First-principles data

At the r2SCAN ΔSCF on r2SCAN+rVV10 geometries level, a surface Si atom (bonded to 4 Ni and Si, and to C of the adsorbate; 0.1 Å above the adsorbate-free surface's top heavy atom) beside reacted acetic acid (split into C2H3O (on Ni and Si) and OH (on Si)) on pristine (010) facet of Pnma NiSi (smallest lattice constant b) (coverage 0.89 per nm²) (remark: its lab check passed, but had no case like this; the thin slab distorts; the surface is metastable, as it has a lower form; other products may be lower) shows a Si 2p3/2 core-electron binding energy (CEBE) from EF on a scale anchored to one measured line of 98.97 eV, a ΔBE(Si 2p3/2) vs. the substrate peak of -0.60 eV, an initial-state contribution to the Si 2p3/2 core-level shift relative to the substrate peak of -0.63 eV and a Si 2p3/2 XPS shift due to final-state effects, measured from the substrate's own peak of 0.03 eV.
According to r2SCAN, a freestanding [2-1-10]-oriented nanowire, 0.65 nm in diameter, of hexagonal vanadium disilicide (No. 180) (12 atoms per repeat, as V4Si8) has a fractional coordination loss 1 − ⟨Z⟩/Z_bulk of the ideal cut (neighbors within 2.99 Å) of 37 % and a fraction of undercoordinated atoms in the ideal bulk-cut structure of 92 %.